| formula | space group | system | functional | Bader charge of Y (ground state) [e] | change in the Bader charge of Y (from the perfect crystal) [e] |
|---|---|---|---|---|---|
| cubic Y2O3 | Ia-3 | Y vacancy complexed with an O vacancy, charge -1, on the Y site with 6 O at 2.25 to 2.33 Å, atom: Y with 6 O at 2.14 to 2.40 Å, 3.4 Å from the defect | DFT-r2SCAN | 2.20 | -0.01 |